{"formula": "bare Mo(110) slab", "case": "surface Mo atom (bonded to 10 Mo, and to N and Si of the adsorbate; 0.1 Å above the adsorbate-free surface's top heavy atom) beside reacted SiMe2(NMe2)2 (split into C5H15N2Si (on Mo) and CH3 (on Mo)), adsorbed at a surface density of 0.89 × 10¹⁴ per cm²", "xc": "r²SCAN on r²SCAN+rVV10 geometries", "remark": "other products may be lower", "Bader atomic charge q(Mo) in the electronic ground state [e]": 0.22, "final-state partial charge on Mo from Bader analysis, including the charge of the core hole [e]": -0.24}